Simulation summary

formula; symmetry; theory; result
Li2FrH3; Cmcm, #63; r²SCAN; "closest Li–H contact distance 1.82 angstrom; closest Fr–H contact distance 3.35 angstrom"
Ga2CuSr3; Pnma, #62; r²SCAN; "closest Cu–Ga contact distance 2.55 angstrom; closest Sr–Cu contact distance 3.13 angstrom; closest Sr–Ga contact distance 3.19 angstrom"
Sn3Mg8Ge; Pm-3m, #221; r²SCAN; "closest Mg–Ge contact distance 2.83 angstrom; closest Mg–Sn contact distance 2.91 angstrom"
Al2Au5Ag5; C2/m, #12; r²SCAN; "closest Au–Al contact distance 2.62 angstrom; distance between nearest gold atoms 2.74 angstrom; closest Ag–Au contact distance 2.79 angstrom; closest Ag–Al contact distance 2.82 angstrom"
ZrI4 (zirconium tetraiodide); C2/c, #15; r²SCAN+rVV10; closest Zr–I contact distance 2.71 angstrom
Au5InGa; P4/mmm; r²SCAN; "closest Au–Ga contact distance 2.62 angstrom; distance between nearest gold atoms 2.96 angstrom; closest Au–In contact distance 2.96 angstrom"
FeMnCuO4; P4122, #91; r²SCAN+U; "closest Mn–O contact distance 1.92 angstrom; closest Cu–O contact distance 2.02 angstrom; closest Fe–O contact distance 2.02 angstrom"
PdRh3V2; Cmmm, #65; r²SCAN; "closest V–Rh contact distance 2.64 angstrom; closest Rh–Pd contact distance 2.67 angstrom"
VUSr2O6; P21/c, #14; r²SCAN+U; "closest V–O contact distance 2.01 angstrom; closest U–O contact distance 2.12 angstrom; closest Sr–O contact distance 2.53 angstrom"
Np3LiCs4O12; I4/mmm, #139; r²SCAN+U; "closest Np–O contact distance 1.86 angstrom; closest Li–O contact distance 2.52 angstrom; closest Cs–O contact distance 3.11 angstrom"
PtPd3V2; Pmm2, #25; r²SCAN; "distance between nearest palladium atoms 2.69 angstrom; closest V–Pt contact distance 2.69 angstrom; closest V–Pd contact distance 2.70 angstrom; closest Pd–Pt contact distance 2.72 angstrom"
C6H8AuN3; C2/m, #12; r²SCAN+rVV10; "closest C–H contact distance 1.08 angstrom; closest C–N contact distance 1.16 angstrom; closest Au–C contact distance 1.98 angstrom"